Calculations on Hg$_5$SeS$_4$ in P3m1 with r2SCAN+rVV10 yield a total magnetic moment per atom of 0.00 μB/atom.
With r2SCAN with independent particles and HSE06's gap, at long wavelengths, we obtain for La$_2$Pb$_4$O$_7$ in P$\bar{1}$ a Δn(ω→0) in the IPA of 0.074 and a n(0) (IPA) of 2.14.
With r2SCAN+rVV10, we obtain for KTiO$_{10}$N$_3$ in P2$_1$ a total magnetic moment per atom of 0.00 μB/atom.
With GGA-PBEsol, we obtain for the HfScB$_4$ (31$\bar{1}$) surface in C2/m an electron work function of 4.04 eV.
With GGA-PBEsol, we obtain for BeTe (beryllium telluride) in F$\bar{4}$3m a modulus of rigidity of 41 GPa and an elastic modulus of 100 GPa.
Calculations on RuZrTe in F$\bar{4}$3m (gap: HSE06, wavelength: 365, period: 100, width: 30, height: 150) with Meep, on r2SCAN with the gap of HSE06 yield a wire-grid polarizer extinction ratio at 365 nm of 52.0 dB and a wire-grid polarizer transmittance at 365 nm of 53 %.
Calculations on orthorhombic lead zirconate with r2SCANh, of the electrons alone, at long wavelengths yield a n of 2.306 and an optical birefringence of 0.049. When it is measured, the refractive index is 2.18 (at 589 nm, middle principal value).
Calculations on Cs$_2$TeO$_3$ (cesium tellurite) in P$\bar{3}$ with r²SCAN yield a formation energy from the elements of -1.62 eV atom⁻¹.
With r²SCAN, we obtain for Mo (molybdenum) a modulus of rigidity of 127 GPa and an elastic modulus of 330 GPa. In the lab, Mo (Im-3m) shows a shear modulus of 120 GPa (polycrystal, arc-cast) and a Young's modulus of 331 GPa (298 K).
Calculations on MnKSe$_2$ in R$\bar{3}$m with r²SCAN yield a total magnetic moment per atom of 0.00 μB/atom.
With Boltzmann equation in r2SCAN, we obtain for Nb$_3$HfO$_6$ in R$\bar{3}$ (temperature: 300, grain: 50) an average κ$_L$ at 300 K (BTE, r2SCAN) of 13.36 W/(m K), a lowest directional κ$_L$ at 300 K (r2SCAN, phonon BTE) of 12.68 W/(m K), a lattice thermal conductivity anisotropy ratio κ$_{max}$/κ$_{min}$ at 300 K (BTE, r2SCAN) of 1.16, an average relative linewidth ⟨Γ/ω⟩ at 300 K from the r2SCAN phonon Boltzmann equation of 0.91 %, a proportion of κ$_L$ due to wave-like phonon tunnelling at 300 K (Boltzmann equation, r2SCAN) of 1.65 % and a r²SCAN κ$_l$,avg at T = 300 K and grain size d = 50 nm of 4.1 W/(m K).
Calculations on BeZr$_2$GeTe in Pmmn with r2SCAN+rVV10 yield a cell volume per atom of 19.7 Å³ per atom.